Computed values

## orthorhombic Ag1 Li3 Te2 [Cmcm, orthorhombic], anion: Te
r2SCAN results
hydrolysis energy (forming H2Te): -0.01 eV per H₂O

## Li3Mg2SbTe2 [I-4m2], anion: Te
r2SCAN results
hydrolysis energy (forming H2Te): -0.64 eV per H₂O